Calculated properties

saddle-point configuration for an inward N hop at the (Si,Ti)-terminated Ti5Si3(0001) surface, 2.1 × 10¹⁴ N atoms/cm², between the preferred subsurface site in the top 2.15 Å and the preferred site 2.15–4.3 Å deep by rev-vdW-DF2 → largest displacement of a host atom 0.60 Å, strain energy of the host lattice 1.04 eV
subsurface interstitial F under the Si-terminated tetragonal MoSi2(112) surface, the most weakly bound atom of an adsorbed layer of 9.7 F atoms/nm² (8 per cell), with the others left on the surface, most stable site up to 2.15 Å deep by rev-vdW-DF2 → largest displacement of a host atom (in the cell, from all its F atoms together) 1.36 Å, strain energy of the host lattice (in the cell, from all its F atoms together) 5.80 eV
atomic fluorine incorporated interstitially just below the Sc-terminated (010) facet of ScSi, axes c < a < b, the most weakly bound atom of an adsorbed layer of 5.2 F atoms/nm² (3 per cell), with the others left on the surface, most stable site 2.15 to 4.3 Å deep by rev-vdW-DF2 → largest displacement of a host atom (in the cell, from all its F atoms together) 0.40 Å, strain energy of the host lattice (in the cell, from all its F atoms together) 1.35 eV
subsurface interstitial F under the Si-terminated C49-TiSi2(021) surface, axes a < c < b, the most weakly bound atom of an adsorbed layer of 9.8 F atoms/nm² (8 per cell), with the others left on the surface, most stable site 2.37 to 4.73 Å deep by rev-vdW-DF2 (remark: the real surface would probably be partly covered by its own adatoms) → largest displacement of a host atom (in the cell, from all its F atoms together) 1.56 Å, strain energy of the host lattice (in the cell, from all its F atoms together) 4.51 eV
interstitial H atom just below the stepped (211) surface of rhodium, 9.9 H/nm² adlayer (7 per cell), weakest-bound atom placed in its most stable position 2.15 to 4.3 Å beneath the surface, all others adsorbed by rev-vdW-DF2 → largest displacement of a host atom (in the cell, from all its H atoms together) 0.08 Å, strain energy of the host lattice (in the cell, from all its H atoms together) 0.18 eV
oxygen interstitial in the subsurface region of Pt(111), oxygen overlayer of 14.8 atoms/nm² (7 per cell), most loosely bound atom at its most stable interstitial site within a depth of 2.15 Å, others left adsorbed by rev-vdW-DF2 (remark: a host atom moved far off its site; metastable, as a structure with a displaced host atom lies lower) → largest displacement of a host atom (in the cell, from all its O atoms together) 1.40 Å, strain energy of the host lattice (in the cell, from all its O atoms together) 3.10 eV